Computed values

## cubic Al (aluminum) (No. 225), fully relaxed (111)[1-10] shear deformation
PBEsol results
remark: not checked against measurements; in r2SCAN an instability sets in before the peak
shear strain (engineering) at peak stress: 19.4 %

## aqueous reaction Si(NH<sub>2</sub>)<sub>2</sub>F-NHSiH<sub>3</sub> + HF<sub>2</sub>⁻ (Si–N scission, SiN_x cluster model), 1 further explicit water, etchant at 1 mol/L, associative path
ωB97M-V/SMD//B3LYP-D4 results
remark: this method missed its lab check; with so few waters the separated reactants lie too high, so the etchant seems too reactive
Gibbs energy change ΔG for forming the prereaction complex from the separated reactants at 25 °C: 25.3 kJ mol⁻¹
ΔG<sub>TS1</sub> referenced to the separate reactants (Si–F bond making and H transfer, T = 25 °C): 40.3 kJ mol⁻¹
relative free energy ΔG of the adduct IM1 at 25 °C (separated reactants taken as zero): 21.2 kJ mol⁻¹
free energy of intermediate 2 (an adduct) with respect to the isolated reactants at 25 °C: -13.0 kJ mol⁻¹
G(TS3, Si-F forming) − G(separated reactants) at 25 °C: 28.9 kJ mol⁻¹
Gibbs free energy of the third intermediate (adduct) relative to the separated reactants at 25 °C: -18.5 kJ mol⁻¹